{"compound": "TiRhGe", "space_group": "P-62m, No. 189", "method": "PET-MAD-S 1.6 (machine-learned potential)", "E_form [eV per atom]": -0.83}
{"compound": "Sc2InAl2GaN6", "space_group": "Pm, No. 6", "method": "DFT-HSE06", "E_form [eV per atom]": -1.00}
{"compound": "NiPt3Al8", "space_group": "Pm-3m, No. 221", "method": "DFT-HSE06", "E_form [eV per atom]": -0.88}
{"compound": "Cs2KInBrCl3", "space_group": "Pm, No. 6", "method": "DFT-PBEsol", "E_form [eV per atom]": -1.66}
{"compound": "TlIn4I4Br", "space_group": "Immm", "method": "DFT-PBEsol", "E_form [eV per atom]": -0.61}
{"compound": "W4SeS3Te4", "space_group": "Pm", "method": "rVV10", "E_form [eV per atom]": -0.31}
{"compound": "Pb2MnO3", "space_group": "Immm, No. 71", "method": "DFT-r2SCAN", "remark": "not the ground state", "E_form [eV per atom]": -1.28}
{"compound": "CsIn4I5", "space_group": "I4/m, No. 87", "method": "DFT-PBEsol", "E_form [eV per atom]": -0.76}
{"compound": "GaAlNAs", "space_group": "R3m", "method": "DFT-HSE06", "E_form [eV per atom]": -0.33}
{"compound": "Sr2BaGa", "space_group": "P4mm, No. 99", "method": "r2SCAN+SOC", "E_form [eV per atom]": -0.22}
{"compound": "HfScCoNi", "space_group": "Amm2, No. 38", "method": "DFT-HSE06", "E_form [eV per atom]": -0.25}
{"compound": "CaScZn4", "space_group": "F-43m", "method": "AM05", "remark": "doubtful: it includes the strain energy of another functional's geometry", "E_form [eV per atom]": -0.30}